Computed values

gaseous SiH(vinyl), name: hydrido(vinyl)silicon
functional: binary-encounter-Bethe (BEB) theory on Hartree-Fock orbitals with an ωB97M-V threshold
remark: this method missed its lab check
peak total electron-impact ionization cross section: 9.10 Å²

Ga1 N1, Fe-Mg pair (Fe_{Ga}–Mg_{Ga}), charge -1, spin 5/2, about Cs symmetry, nucleus: Ga with 4 N at 1.91 to 1.96 Å, 3.16 Å from the atom with the most spin, mean of 2 alike
functional: r2SCAN on HSE06 geometries
remark: the isotropic part lacks core polarization; in a test radical the isotropic part was over 25% off the all-electron value
isotropic ⁶⁹Ga hyperfine coupling a: 10.2 MHz
axial ⁶⁹Ga hyperfine coupling b (A∥ = a + 2b): 1.46 MHz

bixbyite In2O3, Ga-Ga pair (Ga_{In}–Ga_{In}), charge +1, spin 1/2, on the In site with 6 O at a mean 2.18 Å and the In site with 6 O at a mean 2.19 Å, about C1 symmetry, nucleus: Ga with 5 O at 1.90 to 2.06 Å, part of the defect, 2.75 Å from the atom with the most spin
functional: DD-PBE0 on HSE06 geometries
remark: the sign means little, as η is near 1
quadrupole coupling eQVzz/h of ⁶⁹Ga: 13.6 MHz

product complex for the gas-phase ligand-exchange reaction RuOF4 + AlH(CH3)2 → RuH(O)F3 + Al(CH3)2F, calculated as a singlet
functional: ωB97M-V//ωB97X-D3(BJ)
remark: not checked against measurements
enthalpy at 298 K relative to the separated reactants: -352.3 kJ/mol

Na substituted at the Ta position in non-crystalline Ta50N32O18, averaged over the different sites
functional: r2SCAN
remark: not checked against measurements; a learned potential made the glass; only 2 sites gave a value; sites were chosen for an easy hop of the host's atom
binding energy to a neighbouring Ta vacancy (positive if they attract): 0.00 eV
activation energy of the vacancy hop relative to Ta's own (barrier difference less binding): -1.60 eV

4H-SiC(1-100)/SiO2 interface structure, O atom (bonded to 2 Si at 1.64 Å with an angle of 137°; 3.6 Å from the defect's centre; 4.7 Å into the amorphous SiO2 from the other interface) at interstitial C (charge 0; 5.7 Å into the amorphous SiO2 from the interface) in a stack
functional: HSE06
remark: one small model of the interface
intrinsic-atomic-orbital (IAO) charge of O (ground state): -0.91 e

B3 AlP, Pt replacing Al (Pt_{Al}), best-case growth conditions for incorporation, μ_Pt = -1.29 eV and μ_Al = -0.95 eV with the elemental standard states as zero
functional: r2SCAN with HSE06 band edges
remark: the defect may not keep this charge in a larger cell; an unsure finite-size correction; not checked against measurements
formation energy with Fermi level at valence band top (charge +3): 2.38 eV

P63mc phase of GaN incorporating 1.2×10²¹ Ti atoms per cm³ in place of 2.78% of its Ga atoms, periodic charge-neutral dopants, lattice of the undoped crystal from r2SCAN, site point group m, no spin-orbit coupling
functional: LAK on r2SCAN geometries
remark: not checked against measurements; another form is close in energy, and other methods may prefer it; dopant states pin the Fermi level, so the carrier count is an estimate
band velocity relative to the undoped band's (corrected for the array's band folding, conduction band, at the level that one electron per dopant would reach): 0.95
spectral weight kept by the unfolded band (conduction band, at the level that one electron per dopant would reach): 90 %
share of the band on Ti (conduction band, at the level that one electron per dopant would reach): 6.8 %
share of the band on the replaced atom before doping (conduction band, at the level that one electron per dopant would reach): 1.0 %

clean (110) surface of GaAs, reaction NH2N(CH3)2(g) → NH2* + N(CH3)2* (dissociative adsorption; NH2 goes to the As atom and N(CH3)2 to the Ga atom) at two bonded surface atoms (bare Ga and bare As), lateral cell area of 1.35 nm²
functional: rev-vdW-DF2//r2SCAN+rVV10
remark: not checked against measurements
adsorption energy before reaction (negative if bound): -1.24 eV
reaction energy (from the separated reactants to the product): -1.04 eV

amorphous mixed oxide of indium, gallium and zinc in the atomic proportions 1:3:2, O atom (bonded to 1 In, 1 Ga and 1 Zn; 2.97 Å from the defect) at an O vacancy holding one H (charge -1; as H on metal; the missing O was bonded to 2 In, 1 Ga and 1 Zn; nearest metals Ga at 2.1 Å, In at 2.2 Å, Zn at 2.2 Å, In at 2.4 Å and Zn at 3.2 Å)
functional: r2SCAN
remark: such values missed their lab check; a learned potential made the glass; it may ionize in a larger cell; metals trap two of the electrons, and in HSE06 such forms are almost never as stable as charge +1
quadrupole coupling C_Q of ¹⁷O: 4.53 MHz
field-gradient asymmetry η: 0.51

hydroxylated monoclinic HfO2(-111) surface bearing 2.3 terminal OH, 2.3 bridging OH and 2.3 H2O per nm², reaction O-H* + BCl3 → O-BCl2* + HCl (first ligand exchange), lateral cell size 1.31 nm²
functional: rev-vdW-DF2//r2SCAN+rVV10
remark: not checked against measurements; other bonds change too
reaction energy (from the separated reactants to the separated products): -1.53 eV

the reaction Al(CH3CH(CH2)CH3)2(Cp)* → Al(CH3CH(CH2)CH3)(Cp)* + CH3CH(CH2)CH3* on Al/Co-terminated CoAl(110)
functional: optB88-vdW//rev-vdW-DF2
remark: the same calculation in rev-vdW-DF2 missed its lab check; an adsorbate's ring lies on the surface, and has nearly left its metal
activation barrier from the adsorbed reactant: 0.41 eV

Ge [#227], Ag on Ge's site at the 90° Shockley partial, Burgers vector 1/6⟨112⟩, line along ⟨110⟩, glide plane (111), core structure: glide set, with the single-period reconstruction, one defect per 16.1 Å of line
functional: r2SCAN
distance from Ag to its nearest atom (in the bulk, charge -1): 2.46 Å
Löwdin charge of Ag (in the bulk, charge -1): 0.73 e

TiSi [Pnma], dissolved Ca, rich limits set by the pure elements or spontaneous vacancies, ignoring other compounds
functional: optB86b-vdW on r2SCAN geometries
remark: the same calculation in r2SCAN missed its lab check; this route is in doubt
equilibrium activation energy of diffusion by Si vacancies, from its most stable site (Ti-rich): 3.43 eV
equilibrium activation energy of diffusion by Si vacancies, from its most stable site (Si-rich): 8.07 eV

amorphous In-Zn oxide (In:Zn = 5:1), O atom (bonded to 2 In and 2 Zn at 1.96 to 2.39 Å), defect-free, quenched sample 4
functional: r2SCAN with semicore states
remark: such values missed their lab check; a learned potential made the glass; the sign means little, as η is near 1
quadrupole coupling C_Q of ¹⁷O: 1.50 MHz

a 2-atom Pd cluster on bare RuO2(110), lowest form found, unreacted with the surface
functional: RPBE
remark: the same calculation in r2SCAN+rVV10 missed its lab check; the slab's magnetism may be an artefact; this method wrongly makes the bulk metal magnetic
energy per atom relative to the bulk metal: 1.25 eV